Calculated properties

monoclinic Y2GeRuO8 in #5 by r2SCAN → mean atomic volume 12 A^3/atom